DFT results

CuH (copper hydride) (space group P6$_{3}$mc), -1.2% biaxial strain parallel to (0001) by LDA → electron effective mass m* 0.46 m0
Ga3Al5PAs7 (space group R3m), at 3 GPa by r2SCAN → electron effective mass m* 0.33 m0
C$_{18}$H$_{10}$Te$_{2}$ (space group P2$_{1}$/c) by LDA → electron effective mass m* 6.10 m0
Ca$_{5}$MgTe$_{5}$S (space group Cm), -0.75% biaxial strain parallel to (100) by r2SCAN (remark: doubtful) → electron effective mass m* 0.38 m0
GdAgS$_{2}$ (gadolinium silver sulfide) (space group R-3m) by HSE06 → electron effective mass m* 0.90 m0
Sr$_{2}$Sb$_{2}$O$_{7}$ (space group C2/m) by PBEsol → electron effective mass m* 0.48 m0
AgAlGeO$_{4}$ (space group C2) by r2SCAN → electron effective mass m* 0.41 m0
Sr3AsClBr2 (space group P4/mmm), -1% biaxial strain in the (001) plane by HSE06 → electron effective mass m* 0.40 m0